According to PBEsol on r2SCAN+rVV10 geometries, an MFM capacitor at V = 0 (film: Pca21 Hf0.5Zr0.5O2 (001), both electrodes: TiN (111) with Ti termination) (8 cation planes thick, ordered alloy, rock-salt TiN strained to fit the film, abrupt single-domain model, polarization counted from cubic fluorite, with Ti in place of all the outermost cations at its top interface, polarized toward the top interface) (remark: the same calculation in HSE06 missed its lab check; sensitive to spin; the film became distorted at an interface) has an electron Schottky barrier height with polarization pointing away from the interface of 0.76 eV, an EC − EF at the interface that the polarisation points towards of 0.58 eV, a hole barrier Φh at the interface with negative bound polarization charge of 3.28 eV and a Schottky barrier for holes ΦBp (P toward the contact) of 3.45 eV. According to PBEsol with a finer k-mesh on r2SCAN+rVV10 geometries, a short-circuited W(110)/Hf0.5Zr0.5O2(001)/W(110) capacitor with a polar Pca2_1 film (8 cation planes thick, ordered alloy, bcc W strained to fit the film, abrupt single-domain model, polarization counted from cubic fluorite, with 1/6 O removed for each outermost cation at its top interface, polarized toward the top interface) (remark: the same calculation in HSE06 missed its lab check) has an electron Schottky barrier height with polarization pointing away from the interface of 1.38 eV, an EC − EF at the interface that the polarisation points towards of 1.48 eV, a hole barrier Φh at the interface with negative bound polarization charge of 2.67 eV and a Schottky barrier for holes ΦBp (P toward the contact) of 2.57 eV. According to PBEsol on r2SCAN+rVV10 geometries, a short-circuited Mo(110)/Hf0.5Zr0.5O2(001)/Mo(110) capacitor with a polar Pca2_1 film (8-cation-layer monodomain film, cation-ordered, sharp interfaces, bcc Mo electrodes strained to the film lattice, 1/2 excess H per terminal cation at the top interface, P referenced to cubic fluorite and directed toward the top electrode) (remark: the same calculation in HSE06 missed its lab check) has an electron Schottky barrier height with polarization pointing away from the interface of 1.45 eV, an EC − EF at the interface that the polarisation points towards of 1.56 eV, a hole barrier Φh at the interface with negative bound polarization charge of 2.59 eV and a Schottky barrier for holes ΦBp (P toward the contact) of 2.48 eV. At the PBEsol with a finer k-mesh on r2SCAN+rVV10 geometries level, (0001)-oriented wurtzite AlN between short-circuited (110)-oriented NiSi2 electrodes (8 cation layers thick, fluorite-structure NiSi2 strained to match the film, single domain with abrupt interfaces) (remark: the same calculation in HSE06 missed its lab check; an electrode reconstructed) shows an electron Schottky barrier height with polarization pointing away from the interface of 1.44 eV, an EC − EF at the interface that the polarisation points towards of 2.05 eV, a hole barrier Φh at the interface with negative bound polarization charge of 2.79 eV and a Schottky barrier for holes ΦBp (P toward the contact) of 2.18 eV. According to r2SCAN+rVV10, a shorted capacitor of tetragonal (P4mm) BaTiO3 (001) between Rh-ended RhAl(001) electrodes (16 cation planes thick, ending in TiO2 below and BaO above, CsCl-type RhAl strained to fit the film, abrupt single-domain model, polarized toward the top interface) (remark: the same calculation in HSE06 missed its lab check; the electrode is strained by up to 5.7%) has an electron Schottky barrier height with polarization pointing away from the interface of 0.32 eV, an EC − EF at the interface that the polarisation points towards of 0.47 eV, a hole barrier Φh at the interface with negative bound polarization charge of 1.91 eV and a Schottky barrier for holes ΦBp (P toward the contact) of 1.76 eV. At the r2SCAN+rVV10 level, a short-circuited Mo(110)/wurtzite AlN(0001)/Mo(110) capacitor (film: 8 cation layers, single domain, electrodes: BCC Mo strained to film, interfaces: abrupt) (remark: the same calculation in HSE06 missed its lab check) shows an electron Schottky barrier height with polarization pointing away from the interface of 2.28 eV, an EC − EF at the interface that the polarisation points towards of 2.92 eV, a hole barrier Φh at the interface with negative bound polarization charge of 2.66 eV and a Schottky barrier for holes ΦBp (P toward the contact) of 2.03 eV. According to TASK on r2SCAN+rVV10 geometries, a shorted capacitor of tetragonal (P4mm) KNbO3 (001) between Ir-ended IrAl(001) electrodes (17 cation planes thick, ending in KO, CsCl-type IrAl strained to fit the film, abrupt single-domain model) (remark: the same calculation in HSE06 missed its lab check; the electrode is strained by up to 6.1%; sensitive to the k-mesh; carriers spilled into the film in r2SCAN+rVV10, so barriers and fields reflect a pinned band edge, not the interface) has an electron Schottky barrier height with polarization pointing away from the interface of 0.68 eV, an EC − EF at the interface that the polarisation points towards of -0.27 eV, a hole barrier Φh at the interface with negative bound polarization charge of 1.76 eV and a Schottky barrier for holes ΦBp (P toward the contact) of 2.71 eV. At the RPBE on r2SCAN+rVV10 geometries level, a short-circuited Rh(111)/wurtzite ZnO(0001)/Rh(111) capacitor (8 cation planes in the film, lattice mismatch taken up by straining the fcc rhodium, sharp-interface monodomain model) (remark: the same calculation in HSE06 missed its lab check; carriers spilled into the film in r2SCAN+rVV10, so barriers and fields reflect a pinned band edge, not the interface) shows an electron Schottky barrier height with polarization pointing away from the interface of -0.47 eV, an EC − EF at the interface that the polarisation points towards of 0.19 eV, a hole barrier Φh at the interface with negative bound polarization charge of 1.38 eV and a Schottky barrier for holes ΦBp (P toward the contact) of 0.72 eV. According to self-consistent HSE06 on r2SCAN+rVV10 geometries, a short-circuited Al(111)/wurtzite Al0.67Sc0.33N(0001)/Al(111) capacitor (film: 8 cation layers, single domain, alloy ordering: zigzag minority-cation chains, electrodes: FCC Al strained to film, interfaces: abrupt) (remark: the same calculation in HSE06 missed its lab check; an electrode reconstructed; a hybrid is unreliable in the metal) has an electron Schottky barrier height with polarization pointing away from the interface of 1.32 eV, an EC − EF at the interface that the polarisation points towards of 1.48 eV, a hole barrier Φh at the interface with negative bound polarization charge of 2.94 eV and a Schottky barrier for holes ΦBp (P toward the contact) of 2.78 eV. According to LDA on r2SCAN+rVV10 geometries, (0001)-oriented wurtzite ZnO between short-circuited silicon-terminated NiSi2(111) electrodes (8 cation layers thick, fluorite-structure NiSi2 strained to match the film, single domain with abrupt interfaces) (remark: the same calculation in HSE06 missed its lab check; carriers spilled into the film in r2SCAN+rVV10, so barriers and fields reflect a pinned band edge, not the interface) has an electron Schottky barrier height with polarization pointing away from the interface of -0.73 eV, an EC − EF at the interface that the polarisation points towards of -0.24 eV, a hole barrier Φh at the interface with negative bound polarization charge of 1.48 eV and a Schottky barrier for holes ΦBp (P toward the contact) of 0.99 eV. According to HSE06 band edges on the r2SCAN+rVV10 line-up, tetragonal (P4mm) PbTiO3(001) sandwiched between short-circuited Pt(001) electrodes (17 cation planes thick, ending in TiO2, fcc Pt strained to fit the film, abrupt single-domain model, with Zr in place of all the outermost cations at its top interface, polarized away from the top interface) (remark: this method missed its lab check) has an electron Schottky barrier height with polarization pointing away from the interface of 0.98 eV, an EC − EF at the interface that the polarisation points towards of 1.01 eV, a hole barrier Φh at the interface with negative bound polarization charge of 1.96 eV and a Schottky barrier for holes ΦBp (P toward the contact) of 1.93 eV. At the TASK on r2SCAN+rVV10 geometries level, a (001)-oriented ferroelectric PbTiO3 film (P4mm) sandwiched between short-circuited TiN(001) electrodes (16 cation planes thick, ending in TiO2 below and PbO above, rock-salt TiN strained to fit the film, abrupt single-domain model, polarized toward the top interface) (remark: the same calculation in HSE06 missed its lab check; the electrode is strained by up to 8.1%; sensitive to the k-mesh; carriers spilled into the film in r2SCAN+rVV10, so barriers and fields reflect a pinned band edge, not the interface) shows an electron Schottky barrier height with polarization pointing away from the interface of -0.04 eV, an EC − EF at the interface that the polarisation points towards of -0.19 eV, a hole barrier Φh at the interface with negative bound polarization charge of 2.57 eV and a Schottky barrier for holes ΦBp (P toward the contact) of 2.73 eV. At the LDA on r2SCAN+rVV10 geometries level, a shorted capacitor of polar (Pca21) Hf0.5Zr0.5O2 (001) between RuAl(110) electrodes (8 cation planes thick, ordered alloy, CsCl-type RuAl strained to fit the film, abrupt single-domain model, polarization counted from cubic fluorite) (remark: the same calculation in HSE06 missed its lab check) shows an electron Schottky barrier height with polarization pointing away from the interface of 1.39 eV, an EC − EF at the interface that the polarisation points towards of 1.27 eV, a hole barrier Φh at the interface with negative bound polarization charge of 2.60 eV and a Schottky barrier for holes ΦBp (P toward the contact) of 2.73 eV. According to LDA on r2SCAN+rVV10 geometries, a shorted BaTiO3 FeCAP (P4mm phase, (001) orientation) with RuO2-terminated SrRuO3(001) on both sides (13 cation-containing layers, BaO facing the electrodes, cubic SrRuO3 perovskite strained into registry with the film, atomically abrupt, monodomain) (remark: the same calculation in HSE06 missed its lab check; sensitive to spin; a band edge may be pinned at the Fermi level) has an electron Schottky barrier height with polarization pointing away from the interface of 0.65 eV, an EC − EF at the interface that the polarisation points towards of 0.15 eV, a hole barrier Φh at the interface with negative bound polarization charge of 1.09 eV and a Schottky barrier for holes ΦBp (P toward the contact) of 1.60 eV. According to LDA on r2SCAN+rVV10 geometries, a shorted capacitor of polar (Pca21) ZrO2 (001) between Ru(0001) electrodes (8 cation planes thick, hcp Ru strained to fit the film, abrupt single-domain model, polarization counted from cubic fluorite) (remark: the same calculation in HSE06 missed its lab check; the electrode is strained by up to 5.5%) has an electron Schottky barrier height with polarization pointing away from the interface of 1.67 eV, an EC − EF at the interface that the polarisation points towards of 1.83 eV, a hole barrier Φh at the interface with negative bound polarization charge of 2.14 eV and a Schottky barrier for holes ΦBp (P toward the contact) of 1.98 eV. According to LDA on r2SCAN+rVV10 geometries, a short-circuited Pt(111)/wurtzite Al0.67Sc0.33N(0001)/Pt(111) capacitor (film: 6 cation layers, single domain, alloy ordering: zigzag minority-cation chains, electrodes: FCC Pt strained to film, interfaces: abrupt) (remark: the same calculation in HSE06 missed its lab check; the film is so thin that its interfaces distort its middle) has an electron Schottky barrier height with polarization pointing away from the interface of 1.63 eV, an EC − EF at the interface that the polarisation points towards of 1.81 eV, a hole barrier Φh at the interface with negative bound polarization charge of 1.19 eV and a Schottky barrier for holes ΦBp (P toward the contact) of 1.01 eV. According to PBEsol on r2SCAN+rVV10 geometries, a shorted MIM structure of (001)-oriented P4mm BaTiO3 with (110)-oriented, oxygen-terminated RuO2 plates (11 cation planes thick, ending in TiO2, rutile RuO2 strained to fit the film, abrupt single-domain model) (remark: the same calculation in HSE06 missed its lab check; sensitive to spin) has an electron Schottky barrier height with polarization pointing away from the interface of 0.76 eV, an EC − EF at the interface that the polarisation points towards of 0.72 eV, a hole barrier Φh at the interface with negative bound polarization charge of 1.02 eV and a Schottky barrier for holes ΦBp (P toward the contact) of 1.06 eV. According to RPBE on r2SCAN+rVV10 geometries, (0001)-oriented wurtzite Al0.75Y0.25N between short-circuited nitrogen-terminated NbN(111) electrodes (8-cation-layer film, minority cations ordered in zigzag chains, NaCl-type NbN electrodes strained to the film's lattice, monodomain, sharp interfaces) (remark: the same calculation in HSE06 missed its lab check; the electrode is strained by up to 7.4%; an electrode reconstructed) has an electron Schottky barrier height with polarization pointing away from the interface of 1.95 eV, an EC − EF at the interface that the polarisation points towards of 1.65 eV, a hole barrier Φh at the interface with negative bound polarization charge of 0.95 eV and a Schottky barrier for holes ΦBp (P toward the contact) of 1.25 eV. At the HSE06 band edges on the r2SCAN+rVV10 line-up level, a short-circuited ZrB2(0001)/AlN(0001)/ZrB2(0001) capacitor with a wurtzite film and B-terminated electrodes (8 cation layers thick, AlB2-type ZrB2 strained to match the film, abrupt interfaces, single domain) (remark: this method missed its lab check) shows an electron Schottky barrier height with polarization pointing away from the interface of 2.19 eV, an EC − EF at the interface that the polarisation points towards of 3.59 eV, a hole barrier Φh at the interface with negative bound polarization charge of 3.52 eV and a Schottky barrier for holes ΦBp (P toward the contact) of 2.12 eV. According to HSE06 band edges on the r2SCAN+rVV10 line-up, (0001)-oriented wurtzite GaN between short-circuited silicon-terminated CoSi2(111) electrodes (8 cation layers thick, fluorite-structure CoSi2 strained to match the film, single domain with abrupt interfaces) (remark: this method missed its lab check; an electrode reconstructed; a band edge is near the Fermi level in r2SCAN+rVV10, so carriers may spill into the film; in GaN, electron barriers came out too high and hole barriers too low) has an electron Schottky barrier height with polarization pointing away from the interface of 0.62 eV, an EC − EF at the interface that the polarisation points towards of 1.54 eV, a hole barrier Φh at the interface with negative bound polarization charge of 2.61 eV and a Schottky barrier for holes ΦBp (P toward the contact) of 1.69 eV. According to TASK on r2SCAN+rVV10 geometries, a shorted capacitor of tetragonal (P4mm) PbTiO3 (001) between Ru-ended RuAl(001) electrodes (17 cation planes thick, ending in TiO2, CsCl-type RuAl strained to fit the film, abrupt single-domain model) (remark: the same calculation in HSE06 missed its lab check; the electrode is strained by up to 8.0%; carriers spilled into the film in r2SCAN+rVV10, so barriers and fields reflect a pinned band edge, not the interface) has an electron Schottky barrier height with polarization pointing away from the interface of 0.83 eV, an EC − EF at the interface that the polarisation points towards of -0.31 eV, a hole barrier Φh at the interface with negative bound polarization charge of 1.68 eV and a Schottky barrier for holes ΦBp (P toward the contact) of 2.83 eV. According to LDA on r2SCAN+rVV10 geometries, a short-circuited Ru(0001)/Hf0.5Zr0.5O2(111)/Ru(0001) capacitor with a polar Pca2_1 film (film thickness 6 cation planes, ordered cation arrangement, misfit strain taken up by hcp Ru, sharp interfaces, no domain walls, P measured from cubic fluorite, H-rich upper interface (+1/2 per outermost cation), P toward the lower interface) (remark: the same calculation in HSE06 missed its lab check) has an electron Schottky barrier height with polarization pointing away from the interface of 1.54 eV, an EC − EF at the interface that the polarisation points towards of 1.68 eV, a hole barrier Φh at the interface with negative bound polarization charge of 2.42 eV and a Schottky barrier for holes ΦBp (P toward the contact) of 2.27 eV. According to TASK on r2SCAN+rVV10 geometries, tetragonal (P4mm) KNbO3(001) sandwiched between short-circuited Rh(001) electrodes (17 cation planes thick, ending in KO, fcc Rh strained to fit the film, abrupt single-domain model) (remark: the same calculation in HSE06 missed its lab check; a band edge is near the Fermi level in r2SCAN+rVV10, so carriers may spill into the film) has an electron Schottky barrier height with polarization pointing away from the interface of 1.03 eV, an EC − EF at the interface that the polarisation points towards of 0.32 eV, a hole barrier Φh at the interface with negative bound polarization charge of 1.41 eV and a Schottky barrier for holes ΦBp (P toward the contact) of 2.12 eV. According to r2SCAN+rVV10, a shorted capacitor of wurtzite ZnO (0001) between Au(111) electrodes (8 cation planes thick, fcc Au strained to fit the film, abrupt single-domain model) (remark: the same calculation in HSE06 missed its lab check; an electrode reconstructed; carriers spilled into the film in r2SCAN+rVV10, so barriers and fields reflect a pinned band edge, not the interface) has an electron Schottky barrier height with polarization pointing away from the interface of 0.56 eV, an EC − EF at the interface that the polarisation points towards of -0.03 eV, a hole barrier Φh at the interface with negative bound polarization charge of 0.64 eV and a Schottky barrier for holes ΦBp (P toward the contact) of 1.23 eV.